Computed values

According to optB86b-vdW on r2SCAN geometries, Au at the Mo position in Mo2C (dimolybdenum carbide) in Pbcn, orthorhombic (chemical potentials bounded by the elemental phases or spontaneous vacancy formation, competing compounds not considered) (remark: not checked against measurements) has an Au impurity formation energy in the Mo-rich limit, referenced to bulk Au of 2.89 eV and an Au impurity formation energy in the C-rich limit, referenced to bulk Au of 2.61 eV.
At the r2SCAN level, a Zn interstitial in Ti2N (dititanium nitride) in P4_2/mnm, tetragonal (remark: not checked against measurements) shows a solution energy of Zn relative to bulk Zn of 3.98 eV.
At the r2SCAN level, Re on Zr's site in ZrSi2 in Cmcm (remark: not checked against measurements) shows a heat of solution of rhenium (references: bulk Re and bulk Zr) of 3.43 eV.
At the PBEsol on r2SCAN geometries level, interstitial Pt in amorphous InGaZnO4 (charge state +4, EF at midgap, averaged over the lowest-energy site of each cell) (remark: not checked against measurements; a learned potential made the glass) shows a solution energy relative to bulk Pt of 0.92 eV and a dissolution energy with respect to a free Pt atom of -5.49 eV.
According to optB86b-vdW on r2SCAN geometries, Sb at the Al position in AlMo3 in Pm-3n, cubic (remark: not checked against measurements) has a heat of solution of antimony (references: bulk Sb and bulk Al) of 1.21 eV.
According to r2SCAN, interstitial Zn in amorphous Ni55W45 (relaxed from the largest voids, site-averaged) (remark: not checked against measurements; a learned potential made the glass) has a solution energy relative to bulk Zn of -0.12 eV.
At the r2SCAN level, Cr at the Hf position in HfC (hafnium carbide) in Fm-3m, cubic (remark: not checked against measurements) shows a heat of solution of chromium (references: bulk Cr and bulk Hf) of 3.45 eV.
According to PBEsol on r2SCAN geometries, Sc on Ti's site in Ti2AlN in P63/mmc (remark: not checked against measurements) has a heat of solution of scandium (references: bulk Sc and bulk Ti) of 0.32 eV.